DFT results

Compound	Symmetry	System	Functional	Remark	Result
W substituting for Mo at the coincidence interface of tetragonal MoSi₂(110) with Ti-terminated TiN(111)	-	solute at the most compressed of the Mo sites, 0.71 nm² of interface per solute, matching 4:9 surface unit cells, rotated 0.1°, TiN at 0.9% and 0.6% strain	r²SCAN	not checked against measurements; an idealized interface, with no sites tried inside the TiN	solute binding energy relative to a substitutional site in bulk MoSi₂, negative if bound 0.00 eV
uncovered GaN(101̄0)	-	band of the Mo-O stretch of O bonded to Ga and Mo (one mode per cell) at the reacting site after the step MoO2Cl2 → MoO2Cl* + Cl*, slab model with a cell area of 1.0 nm²	r2SCAN+rVV10	not checked against measurements; the product may have lower forms	infrared intensity per cell for polarization perpendicular to the surface 2.0 km/mol
NbSi₂	P6₂22, #180	tantalum diffusing interstitially	PBEsol on r2SCAN geometries	not checked against measurements	migration energy along [001] 0.88 eV; barrier to long-range 3D migration 1.21 eV; dissolution energy of Ta at the rate-limiting saddle point (reference: bulk tantalum) 5.68 eV; true interstitial energy above the ground-state configuration on a host lattice site 0.10 eV; direct interstitial hopping barrier (no intermediate substitutional configuration) 0.78 eV
amorphous In-Ga-O with In:Ga = 1:2	-	Ga atom (bonded to 4 O at 1.87 to 1.92 Å), pristine, quenched model 3	r2SCAN with semicore states	such values missed their lab check; a learned potential made the glass	⁷¹Ga quadrupole coupling constant (C_Q) -14.0 MHz
extra Cl atom at the dangling bond of a Si atom bound to three C atoms near the interface in model 2 of SiO₂ on the (0001) and (000-1) faces of 4H-SiC	-	distance from interface 1 0.8 Å, within 4H-SiC, (0001) Si-face in contact with SiO₂	r²SCAN	one site in one model; the site was built around H, so may be tight; a lower structure may be missing; not checked against measurements	reaction energy ΔE for passivation with Cl₂ molecules as the atom reservoir (ΔE < 0 if exothermic, E_F at midgap in 4H-SiC) -1.47 eV; passivation energy using HCl, liberating 1/2 H₂, negative when exothermic, with E_F at gap centre of 4H-SiC -0.50 eV
β-Si3N4(0001) with 6.0 NH2 and 6.0 NH per nm²	-	reaction N-SiH2(NHtBu)* + N → N-SiH(NHtBu)* + NH (hydrogen abstraction by a radical; following N-H* + SiH2(NHtBu)2 → N-SiH2(NHtBu)* + tBuNH2; the grafted Si is bonded to one NH of the surface), 1.50 nm² cell	transition-state theory on r2SCAN+rVV10	not checked against measurements	log10 k for the surface reaction of the adsorbed reactant (k in s⁻¹, 300 °C) 9.5
bare Mo(110)	-	band of the umbrella of CH3 bonded to N (mixed with the antisymmetric deformation of CH3 bonded to Mo and Si; 2 modes per cell) at the reacting site after the step SiMe3(NMe2) → SiMe3* + NMe2*, 1.1 nm² cell	rev-vdW-DF2	such values missed their lab check in r2SCAN+rVV10; the product may have lower forms	intensity-weighted band centre (harmonic) 1397 cm⁻¹
gas-phase protolysis Ru(CH2CHCH2)2(cod) + HCl → Ru(CH2CHCH2)(cod)Cl + CH3CHCH2	-	cod: 1,5-cyclooctadiene	ωB97X-D3(BJ)	-	r(Ru–Cl) for the bond formed in the first product 2.35 Å; MBO of the newly formed Ru–Cl bond in product 1 0.82; Hirshfeld stockholder charge on the first product's ruthenium atom 0.41 e; r_H–C (new bond in product 2) 1.10 Å; H–C Mayer bond order in the second product (new bond) 0.96
WSi₂	I4/mmm, #139	vanadium diffusing interstitially	r²SCAN	-	μ(V) at the transition state 0 Bohr magnetons; saddle-point relaxation volume 22.8 Å3; nearest vanadium-silicon distance at the transition state 2.05 Å; nearest vanadium-tungsten distance at the transition state 2.41 Å
3C-SiC	-	nitrogen interstitial (Nᵢ), within the relaxation time approximation at 300 K, 1 × 10^20 defects per cm^3, each with charge +1 and 2 unpaired electrons, no scattering by free carriers	HSE06 (partly with r2SCAN force constants) + T-matrix and Boltzmann transport	the same calculation in r2SCAN missed its lab check on dopants that give free carriers; the defect's scattering is probably a little low; leaves out scattering by the defect's spin or reorientation; may not be converged in the phonon mesh; from a small supercell, whose images affect the defect strongly	frequency below which phonons contribute 50% of κ_L 3.0 THz; phonon MFP at 50% thermal conductivity accumulation 1100 nm
bilayer of a-HfO₂ on top of a-SiO₂	-	Hf atom (bonded to 5 O at 1.93 to 2.19 Å and 1 H at 2.32 Å; bonded to the added H; 1.4 Å into the amorphous HfO2 from the interface) at an O vacancy with added H (charge +1; at the interface) in a stack	r2SCAN ΔSCF on HSE06 geometries	atoms' shifts narrowly missed their lab check; one small model of the interface; the frozen core made Hf's shifts 21% too large in test molecules	ΔE_B(Hf 4f) relative to the same atom in the defect-free system 0.44 eV
near-interface N_O plus F in an a-Al₂O₃/a-InGaZnO₄ stack	-	a-InGaZnO₄ side of interface 1, d = 6.5 Å	HISS	one site in one model; includes a wider rearrangement of the stack; a lower state of another sort isn't counted; an unsure charge correction; its depth differs with its charge; not checked against measurements	energy of reaction for passivation, atoms referenced to F₂ molecules, Fermi energy at midgap of a-InGaZnO₄ (negative = exothermic) -3.30 eV; ΔE_pass for HF → passivated defect + 1/2 H₂, E_F at midgap of a-InGaZnO₄ (negative = exothermic) -0.26 eV
titanium-doped tetragonal-phase ZrO₂ (P42/nmc), doping level 12.5% of cation sites	-	film constrained in plane to the (001) net of the polar phase, biaxially strained by -2%, own lowest-energy orientation, alloy modeled by one Zr₂₈Ti₄O₆₄ SQS	PBEsol	the same calculation in r2SCAN+rVV10 missed its lab check	energy relative to the polar o-phase (Pca2_1) film 14.6 meV per formula unit
Ge-doped InAlP₂ (P4̅m2), 6.25% Ge_P, 1.4×10²¹ cm⁻³	-	ordered alloy supercell, periodic charge-neutral doping, pristine r2SCAN lattice constants, SOC not included	r²SCAN	not checked against measurements	distance of the Fermi level below the top of the valence band when as many holes are added to the undoped host's rigid bands 0.297 eV; electronic density of states at E_F from the undoped band structure, held rigid with the same number of valence band holes 9.4e+21 per eV per cm³
a CuInP2S6-type monolayer of CuGaP2S6	-	relaxed from a polar start, dipole pointing up	PBEsol	not checked against measurements; another form is lower than the polar one	lattice parameter a 5.940 Å; thickness measured from the bottom atomic plane to the top atomic plane 3.25 Å; out-of-plane dipole moment per unit area P_2D (positive upward) 3.89 pC/m; V(top vacuum) − V(bottom vacuum) 0.439 V
interstitial F near the a-Al₂O₃/a-InGaZn₄O₇ interface	-	z = 3.7 Å into a-Al₂O₃ (z = 0 at interface 1), nearest bonded atoms 1 Al at q = +1 and 2 Al at q = -1	HSE06	one site in one model; a metastable level; includes a wider rearrangement of the stack; involves a charge at which the stack's own anions bond to each other; the defect moves or rebonds away from this site; its depth differs with its charge; this method missed its lab check	(+1/0) charge transition level above the VBM of amorphous InGaZn₄O₇ 1.23 eV; energy from the +1/0 transition level up to the amorphous InGaZn₄O₇ CBM 1.24 eV; (+1/0) charge transition level above the VBM of amorphous Al₂O₃ 1.29 eV; energy from the +1/0 transition level up to the amorphous Al₂O₃ CBM 4.15 eV
aqueous-phase oxidation of the Ge-Ge bond of GeH(GeH₃)(OH)-GeH₃ (Ge cluster model) by H₂O₂ + F⁻	-	concerted oxidation pathway, 3 extra explicit waters, 1 mol L⁻¹ pre-associated etchant	ωB97M-V/SMD//B3LYP-D4	this method missed its lab check; the change with temperature is unreliable; ωB97M-V's barriers for Ge and SiGe are far above those from measured etch rates	Gibbs free energy barrier at 80 °C (largest rise from the reactants or any preceding minimum) 159.5 kJ/mol; log10 of the Eyring rate constant per bond (s⁻¹) at 80 °C and 1 M preassociated etchant -10.7
amorphous In-Zn-O with In:Zn = 1:2	-	O atom (of a hydroxyl; neighbours In at 2.10 Å (which has 6 O), Zn at 2.11 Å (4 O), Zn at 2.43 Å (5 O); H at 0.968 Å; 0.97 Å from the defect) at interstitial H (charge +1; as a hydroxyl; nearest metals Zn at 2.5 Å, In at 2.6 Å, Zn at 2.6 Å, Zn at 2.6 Å and In at 3.0 Å)	LAK on r2SCAN geometries	such values missed their lab check; a learned potential made the glass; includes a lasting rearrangement of the glass	C_Q(¹⁷O) -6.90 MHz; η (EFG) 0.37
amorphous In-Ga-O with In:Ga = 1:5	-	O atom (bonded to 3 Ga; 3.36 Å from the defect) at an O vacancy (charge 0; the missing O was bonded to 3 Ga; nearest metals Ga at 1.5 Å, Ga at 1.6 Å, Ga at 2.3 Å, In at 3.5 Å and Ga at 3.7 Å)	HSE06 on r2SCAN geometries	such values missed their lab check; a learned potential made the glass	C_Q(¹⁷O) 6.26 MHz
pre-reaction complex of the gas-phase insertion WBr₅ + GeH₂ → W(GeH₂Br)Br₄	-	spin-1/2 state	ωB97X-D3(BJ)	-	entropy with respect to the infinitely separated reactants (298 K, 1 bar) -162.4 J/(mol K); W–H distance for the extra bond between the two reactants 1.84 Å; order of the additional tungsten-hydrogen bond between the two reacting species from Mayer analysis 0.47; q_Hirshfeld (first reactant fragment) -0.03 e; net unpaired spin population on the atoms from the first reactant 1.00
isolated slab with 6 metal-atom layers built from bulk P42/nmc HfO₂ in the (001) orientation	-	each surface loses 1 O per 25 Å² cell and gains 2 Cl per O lost, hkl referred to a 3.6 × 3.6 × 5.2 Å cell	r2SCAN+rVV10	not checked against measurements; it may have no barrier to the lower form; only metastable	layer-averaged cation Bader charge (cation layer 1 from the surface, mean of top and bottom) 2.55 e; layer-averaged cation Bader charge (cation layer 2 from the surface, mean of top and bottom) 2.67 e; layer-averaged cation Bader charge (cation layer 3 from the surface, mean of top and bottom) 2.68 e
V₂N	P3̄1m, #162	potassium diffusion via vacancies, occupying the V lattice site, associated with a missing V atom	PBEsol on r2SCAN geometries	not checked against measurements; activation energies built on it missed their lab check	migration barrier within the (001) plane 4.66 eV; upper bound on the 3D migration barrier 4.75 eV; energy of the highest solute–vacancy exchange transition state above the lowest-energy solute–vacancy pair 4.55 eV
bare Cu2O(111)	-	reaction AlMe3 → AlMe2* + Me* (dissociative adsorption), 1.24 nm² cell	r2SCAN+rVV10	the reference surface relaxed to a lower form; the saddle covers only part of the step	change in outward dipole moment per cell from the initial surface to the transition state 0.34 e Å
silylated SiO₂ (α-cristobalite, (101) face) with 2.4 –OSi(CH₃)₃ and 2.4 residual OH per nm²	-	surface Si atom (bonded to O and 2 C, and to C of the adsorbate; 1.3 Å below the adsorbate-free surface's top heavy atom) beside reacted NiCp2 (turned into C11H13Ni (with CH3 from the slab, on Si)), adsorbed at a surface density of 0.61 × 10¹⁴ per cm²	r2SCAN ΔSCF on r2SCAN+rVV10 geometries	its lab check passed, but had no case like this; one of several forms of this termination; other products may be lower	binding energy E_b of the silicon 2p3/2 level with respect to the vacuum level of the surface without adsorbates (calibrated to one measured line) 105.36 eV; Si 2p3/2 BE shift from the substrate signal -2.48 eV; initial-state term of ΔE_B(Si 2p3/2) relative to the substrate line -1.93 eV; final-state contribution to the Si 2p3/2 core-level shift relative to the substrate peak -0.55 eV